r2SCAN-D4/SMD//B3LYP-D4 run on cleavage of the Si–Si bond in the Si cluster model Si(OH)3-SiH3 by aqueous HF2⁻, 1 further explicit water, etchant at 1 mol/L, associative path (remark: this method missed its lab check; with so few waters the separated reactants lie too high, so the etchant seems too reactive) finished: Gibbs energy of the reactant complex relative to the separated reactants (25 °C) = -2.4 kJ/mol, Gibbs energy of the first transition state relative to the separated reactants (Si-F forms, 25 °C) = 37.6 kJ/mol, Gibbs energy of the intermediate relative to the separated reactants (adduct, 25 °C) = 18.6 kJ/mol, Gibbs energy of the second transition state relative to the separated reactants (Si-Si breaks and 3 H transfers, 25 °C) = 50.5 kJ/mol, Gibbs energy of the product complex relative to the separated reactants (25 °C) = -108.6 kJ/mol
PBE0-D3(BJ)/SMD//B3LYP-D4 run on breaking of the Ge-Si bond in a cluster model of SiGe, GeH3-SiH3, on reaction with OH⁻ in the aqueous phase, direct mechanism with no adduct intermediate, 3 additional explicit waters, etchant concentration 1 mol/L (remark: this method missed its lab check) finished: Gibbs energy of the reactant complex relative to the separated reactants (25 °C) = 30.3 kJ/mol, Gibbs energy of the first transition state relative to the separated reactants (Ge-O forms and Ge-Si breaks, 25 °C) = 113.7 kJ/mol, Gibbs energy of the intermediate relative to the separated reactants (with the bond broken and a new group on the center, 25 °C) = 103.3 kJ/mol, Gibbs energy of the second transition state relative to the separated reactants (H transfer, 25 °C) = 106.6 kJ/mol, Gibbs energy of the product complex relative to the separated reactants (25 °C) = 30.2 kJ/mol
PBE0-D3(BJ)/SMD//B3LYP-D4 run on the aqueous oxidation of the Ge-H bond of Ge(SiH3)2F-H (a cluster model of SiGe) by HO2⁻, 3 further explicit waters, etchant at 1 mol/L, multistep oxidation (remark: this method missed its lab check) finished: Gibbs energy of the reactant complex relative to the separated reactants (25 °C) = 14.2 kJ/mol, Gibbs energy of the intermediate relative to the separated reactants (adduct, 25 °C) = -10.8 kJ/mol, Gibbs energy of the second transition state relative to the separated reactants (Ge-O forms, H-O forms, Ge-H breaks, O-O breaks and H transfer, 25 °C) = 88.0 kJ/mol, Gibbs energy of the product complex relative to the separated reactants (25 °C) = -375.7 kJ/mol
r2SCAN-D4/SMD//B3LYP-D4 run on silicon–carbon bond rupture by F⁻ together with NH4⁺ in water for the SiF3–CH3 cluster representing a low-k organosilicate, explicit solvation by 3 extra waters, 1 molar etchant in preassociated form, associative channel (remark: this method missed its lab check) finished: Gibbs energy of the reactant complex relative to the separated reactants (25 °C) = 18.9 kJ/mol, Gibbs energy of the first transition state relative to the separated reactants (Si-F forms, 25 °C) = 23.8 kJ/mol, Gibbs energy of the first intermediate relative to the separated reactants (adduct, 25 °C) = -4.9 kJ/mol, Gibbs energy of the second transition state relative to the separated reactants (Si-O forms, 25 °C) = 27.3 kJ/mol, Gibbs energy of the second intermediate relative to the separated reactants (adduct, 25 °C) = 25.3 kJ/mol, Gibbs energy of the third transition state relative to the separated reactants (Si-C breaks and H transfer, 25 °C) = 108.3 kJ/mol
ωB97M-V/C-PCM//B3LYP-D4 run on SiF3–OSi(OSiH3)3 + H3O⁺(aq) (Si–O acid hydrolysis, SiO2 cluster model), with 3 extra explicit water molecules and 1 M etchant, via an associative route (remark: this method missed its lab check; probably too high, as the hydronium must stay beside the bond) finished: Gibbs energy of the reactant complex relative to the separated reactants (25 °C) = 46.9 kJ/mol, Gibbs energy of the first transition state relative to the separated reactants (Si-O forms, 25 °C) = 66.9 kJ/mol, Gibbs energy of the first intermediate relative to the separated reactants (adduct, 25 °C) = 64.2 kJ/mol, Gibbs energy of the second intermediate relative to the separated reactants (adduct, 25 °C) = 88.8 kJ/mol, Gibbs energy of the third transition state relative to the separated reactants (H transfer, 25 °C) = 79.8 kJ/mol, Gibbs energy of the third intermediate relative to the separated reactants (adduct, 25 °C) = 74.4 kJ/mol
ωB97M-V/SMD//B3LYP-D4 run on aqueous cleavage of the B-O bond of B(OH)2-OSi(OH)3 (a cluster model of borosilicate glass) by water (helped by H2PO4⁻), with 3 extra explicit water molecules and 1 M etchant, via an associative route (remark: this method missed its lab check) finished: Gibbs energy of the reactant complex relative to the separated reactants (25 °C) = 6.6 kJ/mol, Gibbs energy of the first transition state relative to the separated reactants (B-O forms, 25 °C) = 24.9 kJ/mol, Gibbs energy of the first intermediate relative to the separated reactants (adduct, 25 °C) = 15.1 kJ/mol, Gibbs energy of the second transition state relative to the separated reactants (H transfer, 25 °C) = 17.5 kJ/mol, Gibbs energy of the second intermediate relative to the separated reactants (adduct, 25 °C) = 16.3 kJ/mol, Gibbs energy of the third transition state relative to the separated reactants (B-O breaks and H transfer, 25 °C) = 32.1 kJ/mol
LC-ωPBE-D3(BJ)/SMD//B3LYP-D4 run on Si(OH)F2-SiH3 + HO2⁻ reaction in water (Si–Si bond oxidation, silicon cluster model), stepwise oxidation mechanism, 3 additional explicit waters, etchant concentration 1 mol/L (remark: this method missed its lab check) finished: Gibbs energy of the reactant complex relative to the separated reactants (25 °C) = -26.3 kJ/mol, Gibbs energy of the first transition state relative to the separated reactants (Si-O forms and 2 H transfers, 25 °C) = 7.6 kJ/mol, Gibbs energy of the intermediate relative to the separated reactants (adduct, 25 °C) = -32.4 kJ/mol, Gibbs energy of the second transition state relative to the separated reactants (Si-O forms, Si-Si breaks, O-O breaks and H transfer, 25 °C) = 12.6 kJ/mol, Gibbs energy of the product complex relative to the separated reactants (25 °C) = -576.9 kJ/mol
ωB97M-V/SMD//B3LYP-D4 run on the aqueous oxidation of the Ge-Si bond of Ge(SiH3)(OH)2-SiH3 (a cluster model of SiGe) by peracetic acid with HF, 3 further explicit waters, etchant at 1 mol/L, its parts already together, multistep oxidation (remark: this method missed its lab check) finished: Gibbs energy of the reactant complex relative to the separated reactants (25 °C) = 20.3 kJ/mol, Gibbs energy of the first transition state relative to the separated reactants (Si-O forms, 25 °C) = 78.8 kJ/mol, Gibbs energy of the intermediate relative to the separated reactants (with the bond whole, 25 °C) = 67.8 kJ/mol, Gibbs energy of the second transition state relative to the separated reactants (Ge-O forms, Ge-Si breaks, O-O breaks and H transfer, 25 °C) = 73.4 kJ/mol, Gibbs energy of the product complex relative to the separated reactants (25 °C) = -448.1 kJ/mol